BaTiN2 (P4/nmm)
functional: PET-OMat-S (machine-learned potential)
elastic tensor component C44: 27.72 GPa
Poisson's ratio ν_H in the Hill approximation: 0.327
speed of sound (longitudinal, polycrystalline): 5.181 km/s
aggregate shear-wave velocity V_S: 2.625 km/s
elastic-constant Debye temperature T_D: 345.1 K

RbNaS (F-43m)
functional: DFT (LDA)
remark: doubtful
hole effective mass (harmonic mean over directions): 3.735 m_0

Ir2ZnGa (P4/mmm), same cell size and shape as Ir2ZnAl
functional: DFT-r2SCAN
phonon-limited in-plane resistivity ρ_ab at 300 K: 2.818 μΩ cm
phonon-limited resistivity along the c axis at 300 K: 3.007 μΩ cm
electron-phonon coupling strength λ: 0.120
electronic MFP λ_e (T = 300 K): 39.62 nm

Y2LuF3Br6 (C2/m)
functional: SevenNet-l3i5+D3(BJ) (machine-learned potential)
volume per atom: 27.7 Å³/atom

SrErAu2Ga2 (P-3m1)
functional: DFT-r2SCAN
net magnetic moment μ: 0.50 Bohr magnetons per atom

BeGaAlTe4 (I-4)
functional: PET-MAD-S 1.6+D3(BJ) (machine-learned potential)
volume per atom: 28.3 Å³/atom

TiRuCu2 (P4/mmm)
functional: DFT-r2SCAN
crystallographic density D_x: 8.889 g/cm3
average nearest-neighbor distance: 2.505 angstrom
unit-cell parameter a: 3.543 angstrom
c-axis lattice parameter: 4.109 angstrom
mean Cu-site bond distance (CN = 12): 2.643 angstrom

Er3Sb2Te (P-3m1), on the lattice of Y3Sb2Te
functional: DFT-HSE06
remark: doubtful: the cell isn't fully relaxed
net magnetic moment μ: 1.38 Bohr magnetons per atom

Lu3NbO7 (Cmcm)
functional: DFT-HSE06
aggregate shear-wave velocity V_S: 2.961 km/s
elastic-constant Debye temperature T_D: 423.0 K

LaBiO2S (I4mm)
functional: MACE-MPA-0+D3(BJ) (machine-learned potential)
remark: without LO-TO splitting
highest phonon wavenumber at q = 0 (without LO–TO splitting): 460 cm⁻¹

Ta3N (P-6m2)
functional: WC
density of states within about 0.2 eV of the Fermi energy: 0.740 states/eV per atom
mean carrier speed at the Fermi energy: 3.849 10⁵ m/s

AgZn3InS5 (P1), at 1 GPa
functional: DFT-r2SCAN
unit-cell parameter a: 6.406 angstrom
unit cell dimension b: 6.755 angstrom
c-axis lattice parameter: 10.34 angstrom
crystallographic density D_x: 4.546 g/cm3
average nearest-neighbor distance: 2.349 angstrom
shortest In–neighbor distance in the first coordination shell: 2.448 angstrom

Na2PbGeSe4 (Cm)
functional: DFT (LDA)
volume per atom: 23.6 Å³/atom

Cd6STe5 (P-3m1)
functional: DFT-r2SCAN
formation energy per atom: -0.43 eV/atom

marcasite-type ruthenium dinitride
functional: optB88-vdW
volume per atom: 9.1 Å³/atom

BiCuO2 (P63/mmc)
functional: PBEsol+U
computed E_g (direct): 1.604 eV

15R-zinc(II) sulfide, (0001) biaxial strain, ε = +4.5%
functional: HSEsol
remark: doubtful: a label or description may not fit the structure that was computed
computed bandgap energy: 2.86 eV
expt.: unstrained ZnS (phase not stated): band gap = 3.68 eV (300 K)

Ta2TiN3 (Amm2)
functional: DFT-r2SCAN
density of states within about 0.2 eV of the Fermi energy: 0.492 states/eV per atom
Drude plasma energy ħω_p averaged over directions: 3.269 eV
direction-averaged resistivity scaling figure of merit (ρ_0λ): 14.34 10⁻¹⁶ Ω m²

L12 Ni3Sn (Pm-3m), (001) biaxial strain, ε = -1.5%
functional: PET-MAD-S 1.6 (machine-learned potential)
softest optical mode frequency at q = 0 (negative if unstable): 149.8 cm⁻¹

CuGaSeS (Cc)
functional: B3LYP
remark: doubtful: it includes the strain energy of another functional's geometry
energy of mixing ΔE_mix (reference states: CuGaSe2 and CuGaS2, both in space group I-42d): 6.617 meV per atom

La2GaSn (Amm2), same cell size and shape as Sr2GaSn
functional: DFT-PBEsol
electron-phonon coupling strength λ: 0.454
electronic MFP λ_e (T = 300 K): 2.171 nm

Hf2Zr2CN3 (P4/mmm)
functional: DFT-PBEsol
intrinsic resistivity at 300 K: 12.8 μΩ cm

WNbMoAl (P4mm)
functional: DFT-r2SCAN
volume per atom: 16.2 Å³/atom

V4CN (P-3m1)
functional: DFT-PBEsol
K_0: 244 GPa

MgVO3 (Cmcm), uniaxial [001] strain of -3%, laterally clamped
functional: DFT-PBEsol
remark: without LO-TO splitting
highest phonon wavenumber at q = 0 (without LO–TO splitting): 998 cm⁻¹

Ta5Cu (P4/mmm)
functional: PET-OMat-S (machine-learned potential)
formation energy per atom: 0.05 eV/atom

PtNiGe2 (Pmc21)
functional: DFT-PBEsol
volume per atom: 14.6 Å³/atom

Nb3W2Al (P4/mmm)
functional: DFT-HSE06
computed bandgap energy: 0.00 eV

YInS2 (R-3m)
functional: optB88-vdW
computed bandgap energy: 1.11 eV

Al3GaN4 (P63mc)
functional: r2SCAN+rVV10
remark: doubtful: it includes the strain energy of another functional's geometry
energy of mixing ΔE_mix (reference states: AlN and GaN, both in space group P63mc): 2.515 meV per atom

ordered Sn0.25Ge0.75Se0.5Te0.5 (R3m)
functional: rVV10
electron effective mass: 0.26 m_0

Ca3SnTe4 (Pm-3m)
functional: DFT (LDA)
computed bandgap energy: 0.41 eV